Computed values

Y2Ni3CuGe4 (No. 115)
functional: r2SCAN
Y 4d partial density of states at the Fermi level per eV per Y atom: 0.48
Ni 3d partial density of states at the Fermi level per eV per Ni atom: 0.43
Cu 3d partial density of states at the Fermi level per eV per Cu atom: 0.12
Ge 4s partial density of states at the Fermi level per eV per Ge atom: 0.037
Ge 4p partial density of states at the Fermi level per eV per Ge atom: 0.27

CaBi (C2/m)
functional: r2SCAN+rVV10
Ca 3d partial density of states at the Fermi level per eV per Ca atom: 0.12
Bi 6s partial density of states at the Fermi level per eV per Bi atom: 0.010
Bi 6p partial density of states at the Fermi level per eV per Bi atom: 0.25

Zr5Pb3Ge (No. 193)
functional: r2SCAN
Zr 4d partial density of states at the Fermi level per eV per Zr atom: 0.83
Pb 6s partial density of states at the Fermi level per eV per Pb atom: 0.010
Pb 6p partial density of states at the Fermi level per eV per Pb atom: 0.12
Ge 4s partial density of states at the Fermi level per eV per Ge atom: 0.009
Ge 4p partial density of states at the Fermi level per eV per Ge atom: 0.23

ZrTi2Ni2Pd2As4 (No. 6)
functional: r2SCAN
Zr 4d partial density of states at the Fermi level per eV per Zr atom: 0.23
Ti 3d partial density of states at the Fermi level per eV per Ti atom: 0.37
Ni 3d partial density of states at the Fermi level per eV per Ni atom: 0.16
Pd 4d partial density of states at the Fermi level per eV per Pd atom: 0.082
As 4s partial density of states at the Fermi level per eV per As atom: 0.004
As 4p partial density of states at the Fermi level per eV per As atom: 0.070

Sc6Ir2O (No. 14)
functional: r2SCAN
Sc 3d partial density of states at the Fermi level per eV per Sc atom: 0.79
Ir 5d partial density of states at the Fermi level per eV per Ir atom: 0.22
O 2p partial density of states at the Fermi level per eV per O atom: 0.027

CaLa3In2 (No. 51)
functional: r2SCAN
Ca 3d partial density of states at the Fermi level per eV per Ca atom: 0.11
La 5d partial density of states at the Fermi level per eV per La atom: 0.42
La 4f partial density of states at the Fermi level per eV per La atom: 0.046
In 5s partial density of states at the Fermi level per eV per In atom: 0.007
In 5p partial density of states at the Fermi level per eV per In atom: 0.25

Cm2Rh3Cu (No. 166)
functional: r2SCAN
N_6d(EF) of curium in states/(eV·Cm atom): 0.50
N_5f(EF) of curium in states/(eV·Cm atom): 0.090
Rh 4d partial density of states at the Fermi level per eV per Rh atom: 0.83
Cu 3d partial density of states at the Fermi level per eV per Cu atom: 0.37

La2SbO (No. 129)
functional: r2SCAN+rVV10
La 5d partial density of states at the Fermi level per eV per La atom: 0.84
La 4f partial density of states at the Fermi level per eV per La atom: 0.10
Sb 5s partial density of states at the Fermi level per eV per Sb atom: 0.003
Sb 5p partial density of states at the Fermi level per eV per Sb atom: 0.061
O 2p partial density of states at the Fermi level per eV per O atom: 0.039

Sc4RuPd2Sn (No. 166)
functional: r2SCAN
Sc 3d partial density of states at the Fermi level per eV per Sc atom: 0.29
Ru 4d partial density of states at the Fermi level per eV per Ru atom: 0.22
Pd 4d partial density of states at the Fermi level per eV per Pd atom: 0.16
Sn 5s partial density of states at the Fermi level per eV per Sn atom: 0.011
Sn 5p partial density of states at the Fermi level per eV per Sn atom: 0.17

CoNi (No. 59)
functional: r2SCAN
Co 3d partial density of states at the Fermi level per eV per Co atom: 0.51
Ni 3d partial density of states at the Fermi level per eV per Ni atom: 0.56

Ba2Cu3RhF12 (No. 166)
functional: r2SCAN+U
Ba 5d partial density of states at the Fermi level per eV per Ba atom: 0.030
Cu 3d partial density of states at the Fermi level per eV per Cu atom: 2.07
Rh 4d partial density of states at the Fermi level per eV per Rh atom: 0.008
F 2p partial density of states at the Fermi level per eV per F atom: 0.14

EuBe13 (Fm-3c)
functional: r2SCAN
Eu 5d partial density of states at the Fermi level per eV per Eu atom: 0.44
Eu 4f partial density of states at the Fermi level per eV per Eu atom: 1.37

CaMg14Zr (No. 187)
functional: r2SCAN
Ca 3d partial density of states at the Fermi level per eV per Ca atom: 0.79
Zr 4d partial density of states at the Fermi level per eV per Zr atom: 2.26

Sr2Pt4Al5 (No. 69)
functional: r2SCAN
Sr 4d partial density of states at the Fermi level per eV per Sr atom: 0.32
Pt 5d partial density of states at the Fermi level per eV per Pt atom: 0.18
Al 3p partial density of states at the Fermi level per eV per Al atom: 0.35

FeNiSb4 (No. 10)
functional: r2SCAN
Fe 3d partial density of states at the Fermi level per eV per Fe atom: 0.45
Ni 3d partial density of states at the Fermi level per eV per Ni atom: 0.18
Sb 5s partial density of states at the Fermi level per eV per Sb atom: 0.021
Sb 5p partial density of states at the Fermi level per eV per Sb atom: 0.16

MgPt5Ag2 (No. 139)
functional: r2SCAN
Pt 5d partial density of states at the Fermi level per eV per Pt atom: 1.10
Ag 4d partial density of states at the Fermi level per eV per Ag atom: 0.12

Mn2Pd5Zn (No. 55)
functional: r2SCAN
Mn 3d partial density of states at the Fermi level per eV per Mn atom: 0.16
Pd 4d partial density of states at the Fermi level per eV per Pd atom: 0.12
Zn 3d partial density of states at the Fermi level per eV per Zn atom: 0.003

La3Ir2 (No. 167)
functional: r2SCAN
La 5d partial density of states at the Fermi level per eV per La atom: 0.40
La 4f partial density of states at the Fermi level per eV per La atom: 0.044
Ir 5d partial density of states at the Fermi level per eV per Ir atom: 0.12

CaRh4Ga6 (No. 187)
functional: r2SCAN
Ca 3d partial density of states at the Fermi level per eV per Ca atom: 0.26
Rh 4d partial density of states at the Fermi level per eV per Rh atom: 0.36
Ga 4s partial density of states at the Fermi level per eV per Ga atom: 0.035
Ga 4p partial density of states at the Fermi level per eV per Ga atom: 0.25

Ca12Cu5In (No. 71)
functional: r2SCAN
Ca 3d partial density of states at the Fermi level per eV per Ca atom: 0.58
Cu 3d partial density of states at the Fermi level per eV per Cu atom: 0.044
In 5s partial density of states at the Fermi level per eV per In atom: 0.004
In 5p partial density of states at the Fermi level per eV per In atom: 1.04

Pt2TaGa (No. 123)
functional: r2SCAN
Pt 5d partial density of states at the Fermi level per eV per Pt atom: 0.60
Ta 5d partial density of states at the Fermi level per eV per Ta atom: 1.06
Ga 4s partial density of states at the Fermi level per eV per Ga atom: 0.12
Ga 4p partial density of states at the Fermi level per eV per Ga atom: 0.36

CuGa (No. 12)
functional: r2SCAN
Cu 3d partial density of states at the Fermi level per eV per Cu atom: 0.063
Ga 4s partial density of states at the Fermi level per eV per Ga atom: 0.060
Ga 4p partial density of states at the Fermi level per eV per Ga atom: 0.22

Sc5Ga2Bi2 (No. 64)
functional: r2SCAN
Sc 3d partial density of states at the Fermi level per eV per Sc atom: 0.55
Ga 4s partial density of states at the Fermi level per eV per Ga atom: 0.007
Ga 4p partial density of states at the Fermi level per eV per Ga atom: 0.090
Bi 6s partial density of states at the Fermi level per eV per Bi atom: 0.003
Bi 6p partial density of states at the Fermi level per eV per Bi atom: 0.022

Ti6MnCu (No. 139)
functional: r2SCAN
Ti 3d partial density of states at the Fermi level per eV per Ti atom: 0.89
Mn 3d partial density of states at the Fermi level per eV per Mn atom: 0.31
Cu 3d partial density of states at the Fermi level per eV per Cu atom: 0.11

AgAu2GeTe4 (No. 121)
functional: r2SCAN+rVV10
Ag 4d partial density of states at the Fermi level per eV per Ag atom: 0.16
Au 5d partial density of states at the Fermi level per eV per Au atom: 0.35
Ge 4s partial density of states at the Fermi level per eV per Ge atom: 0.015
Ge 4p partial density of states at the Fermi level per eV per Ge atom: 0.065
Te 5s partial density of states at the Fermi level per eV per Te atom: 0.007
Te 5p partial density of states at the Fermi level per eV per Te atom: 0.71

Sc8GeP3Te4 (R-3m)
functional: r2SCAN
Sc 3d partial density of states at the Fermi level per eV per Sc atom: 0.69
Ge 4s partial density of states at the Fermi level per eV per Ge atom: 0.002
Ge 4p partial density of states at the Fermi level per eV per Ge atom: 0.077
P 3p partial density of states at the Fermi level per eV per P atom: 0.044
Te 5s partial density of states at the Fermi level per eV per Te atom: 0.003
Te 5p partial density of states at the Fermi level per eV per Te atom: 0.072

Hf2Ni9Sn (No. 123)
functional: r2SCAN
Hf 5d partial density of states at the Fermi level per eV per Hf atom: 0.080
Ni 3d partial density of states at the Fermi level per eV per Ni atom: 0.12
Sn 5s partial density of states at the Fermi level per eV per Sn atom: 0.015
Sn 5p partial density of states at the Fermi level per eV per Sn atom: 0.26

Sr10Nb5O14N5 (C2/m)
functional: r2SCAN
Sr 4d partial density of states at the Fermi level per eV per Sr atom: 0.015
Nb 4d partial density of states at the Fermi level per eV per Nb atom: 0.29
O 2p partial density of states at the Fermi level per eV per O atom: 0.008
N 2p partial density of states at the Fermi level per eV per N atom: 0.038

HfTiCuZn (No. 216)
functional: r2SCAN
Hf 5d partial density of states at the Fermi level per eV per Hf atom: 0.85
Ti 3d partial density of states at the Fermi level per eV per Ti atom: 1.16
Cu 3d partial density of states at the Fermi level per eV per Cu atom: 0.14
Zn 3d partial density of states at the Fermi level per eV per Zn atom: 0.014

MgHfZr4 (P21/m)
functional: r2SCAN
Hf 5d partial density of states at the Fermi level per eV per Hf atom: 0.97
Zr 4d partial density of states at the Fermi level per eV per Zr atom: 1.11

Ba3Pt4Zn7 (C2/m)
functional: r2SCAN
Ba 5d partial density of states at the Fermi level per eV per Ba atom: 0.59
Pt 5d partial density of states at the Fermi level per eV per Pt atom: 0.18
Zn 3d partial density of states at the Fermi level per eV per Zn atom: 0.007

La2Pd6GaB (Pmmn)
functional: r2SCAN
La 5d partial density of states at the Fermi level per eV per La atom: 0.51
La 4f partial density of states at the Fermi level per eV per La atom: 0.064
Pd 4d partial density of states at the Fermi level per eV per Pd atom: 0.18
Ga 4s partial density of states at the Fermi level per eV per Ga atom: 0.019
Ga 4p partial density of states at the Fermi level per eV per Ga atom: 0.68
B 2p partial density of states at the Fermi level per eV per B atom: 0.50